Computed values

## Be/Ge co-substituted wurtzite AlN with cation-site fractions of 4.17% Be and 4.17% Ge, stress-free, Al44Be2Ge2N48 SQS supercell, one configuration
GGA-PBEsol results
remark: not checked against measurements
lattice constant a: 3.103 Å
cell length c: 4.972 Å

## wurtzite AlN with Zn on 37.5% of the cation sites and Mo on 12.5% of the cation sites, stress-free, one quasi-random Al24Zn18Mo6N48 cell
LDA results
remark: not checked against measurements; only r2SCAN+rVV10 found the lowest electronic state; an electronic state is unsure
lattice constant a: 3.173 Å
cell length c: 5.057 Å

## Fe-doped polar orthorhombic HfO2 (Pca2₁) with Fe on 6.25% of cation sites and charge-compensating vacancies on 1.56% of O sites, stress-free, Hf30Fe2O63 SQS supercell, one configuration
r²SCAN results
remark: not checked against measurements
lattice constant a: 5.241 Å
unit-cell parameter b: 5.023 Å
cell length c: 5.064 Å

## wurtzite AlN with Ca on 4.17% of the cation sites and Hf on 4.17% of the cation sites, stress-free, one quasi-random Al44Ca2Hf2N48 cell
r²SCAN results
remark: not checked against measurements
lattice constant a: 3.157 Å
cell length c: 5.014 Å

## layered hexagonal phase of AlN with a gadolinium cation fraction of 8.33%, constrained to stay flat, -3% biaxial strain relative to the wurtzite phase's (0001) plane, one Al44Gd4N48 SQS cell
GGA-PBEsol results
remark: not checked against measurements
lattice constant a: 3.081 Å
cell length c: 5.322 Å

## ZB AlN containing 12.5% magnesium and 12.5% hafnium (cation basis), stress-free, Al36Mg6Hf6N48 SQS supercell, one configuration
LDA results
remark: not checked against measurements
lattice constant a: 4.448 Å

## tungsten in Im-3m, under a sustained equitriaxial tensile stress of 2 GPa
r²SCAN results
a: 3.174 Å
expt.: W (bcc, Im-3m) at ambient pressure: a = 3.165 Å (298 K)

## wurtzite Al0.67Sc0.33N with Ga on 16.7% of the cation sites, stress-free, one quasi-random Al24Sc16Ga8N48 cell
GGA-PBEsol results
lattice constant a: 3.273 Å
cell length c: 5.040 Å

## w-Al0.67Sc0.33N:B with B at 16.7% of cation sites, (0001) film, biaxial strain ε = -1%, one quasi-random cation arrangement in an Al24Sc16B8N48 cell
r²SCAN results
remark: not checked against measurements
lattice constant a: 3.189 Å
cell length c: 4.918 Å

## Zn/Ta co-substituted GaN in the layered hexagonal phase, kept flat, with cation-site fractions of 33.3% and 16.7%, respectively, stress-free, Ga24Zn16Ta8N48 SQS supercell, one configuration
LDA results
remark: not checked against measurements
lattice constant a: 3.349 Å
cell length c: 4.645 Å

## rocksalt (RS) Al0.67Sc0.33N supercell with substitutional doping of 2.08 Ca per 100 cations and 2.08 O per 100 anions, stress-free, Al31Sc16CaN47O SQS supercell, one configuration
GGA-PBEsol results
remark: not checked against measurements
lattice constant a: 4.229 Å

## layered hexagonal (held flat) AlN, stress-free
r2SCAN+rVV10 results
lattice constant a: 3.290 Å
cell length c: 4.133 Å

## anti-CdI2-type dititanium oxide
GGA-PBEsol results
a: 2.953 Å
cell length c: 4.724 Å
expt.: a = 2.959, c = 4.845 Å (hexagonal)

## Sr-doped polar orthorhombic HfO2 (Pca2₁) with Sr on 3.12% of cation sites and charge-compensating vacancies on 1.56% of O sites, (001) film, biaxial strain ε = 0%, one quasi-random cation arrangement in a Hf31SrO63 cell
LDA results
remark: not checked against measurements
lattice constant a: 5.193 Å
unit-cell parameter b: 4.982 Å
cell length c: 5.020 Å

## silicon-doped zinc blende GaN, 18.8% of cation sites, with vacancy compensation on 6.25% of cation sites, stress-free, Ga36Si9N48 SQS supercell, one configuration
GGA-PBEsol results
remark: not checked against measurements
lattice constant a: 4.429 Å

## layered hexagonal polymorph of Al0.75Sc0.25N (kept unbuckled) with zinc on 18.8% of the metal sites and 6.25% of the nitrogen sites vacant for charge balance, stress-free, Al27Sc12Zn9N45 SQS supercell, one configuration
r²SCAN results
remark: not checked against measurements
lattice constant a: 3.444 Å
cell length c: 4.289 Å